Computed values

Y3LuN4 (space group No. 65), gap: own, wavelength: 365, period: 100, width: 30, height: 150 | r2SCAN, with independent particles | film's refractive index n at 365 nm: 2.60 | film's extinction coefficient k at 365 nm: 0.92
Ba3Sn2 (space group P4/mbm) | r²SCAN | density: 4.99 g/cm³ | energy above competing phases: 94 meV/atom | cohesive energy: 3.24 eV/atom | states at Fermi level: 1.00 per eV per atom